Crystal	Symmetry	Case	Method	Remark	Result
SnGe4S2Se3	R3m	-	DFT-PBEsol	-	calculated widest DOS gap near the Fermi level E$_{F}$ 0.236 eV; calculated HOMO-LUMO gap 0.236 eV
CaAuSb(11$\bar{2}$0) surface	P6$_{3}$mc, No. 186	9.3 Å film	DFT-PBEsol	-	mean distance to the closest neighbouring atom 2.802 Å; z$_{max}$ − z$_{min}$ of the slab's atomic positions 7.358 Å; minimum interatomic distance 2.731 Å
GaPbIO$_{6}$	P312, No. 149	-	optPBE-vdW	-	calculated minimum vertical band gap 2.385 eV
LT-TiPtGe	-	Zn incorporated on the Ti sublattice, 1 in 8	DFT-r2SCAN	-	substitution energy E$_{sub}$ 2.7 eV
Ti$_{2}$HfNb$_{2}$C$_{5}$	R3m, No. 160	neutral Hf-site vacancy, 40-atom cell	DFT-r2SCAN	doubtful: the cell's symmetry or starting geometry may have kept it from a lower structure	average outward breathing displacement of the defect's nearest neighbours 0.069 Å; largest displacement of a host atom 0.075 Å
Ti$_{2}$Nb$_{3}$N$_{5}$(110) surface	I4/mmm, No. 139	6.5 Å film	DFT-r2SCAN	-	mean distance to the closest neighbouring atom 2.091 Å; z$_{max}$ − z$_{min}$ of the slab's atomic positions 4.633 Å; minimum interatomic distance 2.005 Å
TaMoCo3Al7	P1	Pb substituting for Al (next to 10 Al, 1 Mo and 1 Ta), 1 in 21	r²SCAN+rVV10	-	DOS within ~0.4 eV of E$_{F}$ 0.656 states/eV per atom
CoPd$_{2}$(001) surface	C2/m, No. 12	17.8 Å film	DFT-HSE06	-	calculated bandgap 0.0 eV
BaSr3Sb2O	I4mm	(100) surface, 9.9 Å film	DFT-PBEsol	-	surface energy 0.7 J m-2
RbAgF$_{2}$(10$\bar{1}$0) surface	R$\bar{3}$m, No. 166	5.9 Å film	DFT-HSE06	-	E$_{vac}$ − E$_{VBM}$ 6.0 eV
Ca$_{3}$Ag$_{4}$Al$_{7}$	P$\bar{1}$, No. 2	-	DFT-r2SCAN	-	cell length a 4.385 Å; b 8.310 Å; c-axis length 8.613 Å
SrZr2Pt2	I4/mmm	neutral O interstitial, 25-atom cell	r²SCAN+rVV10	-	DOS within ~0.4 eV of E$_{F}$ 0.518 states/eV per atom
Fr5AuBr4	I4/mmm	-	DFT-HSE06	-	E$_{form}$ -1.6 eV per atom
Sn$_{3}$O$_{4}$	P2$_{1}$/c, No. 14	2D sheet, 2 layers	HSE06+D3	-	mean distance to the closest neighbouring atom 2.067 Å; thickness between the outermost atoms 13.45 Å; average spacing between neighboring layers 8.169 Å
SrTiN2	P4/nmm	(100) surface, 9.6 Å film	DFT-HSE06	-	mean distance to the closest neighbouring atom 2.041 Å; z$_{max}$ − z$_{min}$ of the slab's atomic positions 7.816 Å; minimum interatomic distance 1.763 Å
Co$_{5}$Ni$_{2}$	-	thin film exposing the (001) face, about 11 Å thick ({210} on the underlying cubic axes), with Ru for the outermost Co	DFT-HSE06	-	calculated bandgap 0.0 eV